Simulation summary

Formula	Symmetry	Case	Method	net magnetic moment μ [Bohr magnetons per atom]	expt.
MnAu5	Cmmm, No. 65	same cell size and shape as MnPd5	LDA	0.67	-
VFeO3	R3, No. 146	-	WC	0.23	VFeO3 (phase not stated): saturation moment per atom 0.03 μB (4.2 K, at 11 kG, weak net moment, vibrating coil magnetometer)